InNiGe (space group F-43m), neutral Ge-on-In antisite, 24-atom cell, from the pure elements | LDA (remark: doubtful: it includes the strain energy of another functional's geometry) | formation energy: -0.08 eV
Hf$_{11}$WO$_3$ (space group P1), dopants on mutually distant sites | r2SCAN (remark: doubtful: it includes the strain energy of another functional's geometry) | interaction energy of the pair (negative for attraction): -0.016 eV
Y$_8$GaTe$_4$S$_3$ (space group R-3m), substitutional phosphorus impurity at the tellurium site (PTe) (site 1 of 2), substitution level 1/8 | r2SCAN+SOC | density of states within about 0.4 eV of the Fermi level: 0.359 states/eV per atom
Hf$_2$ZrZnP (space group Cmc2$_1$) | PBEsol | density of states within about 0.4 eV of the Fermi level: 0.700 states/eV per atom | energy of mixing from Zr3ZnP and Hf3ZnP in the Cmcm structure: 1.308 meV/atom
Ba2AuCu, (11-20) film, about 9 Å thick | HSE06 | calculated band gap: 0.00 eV
Ta$_2$CuS$_4$ (space group P3m1), substitutional carbon impurity at the sulfur site (CS) (site 4 of 4), substitution level 1/16 | LDA | density of states within about 0.4 eV of the Fermi level: 0.426 states/eV per atom
Zr4TaN4 (space group I4/m) | r2SCAN+SOC | density of states within about 0.4 eV of the Fermi level: 0.301 states/eV per atom
Ti3Sn (space group Cmcm) | r2SCAN+D3(BJ)+SOC | density of states within about 0.2 eV of the Fermi level: 0.883 states/eV per atom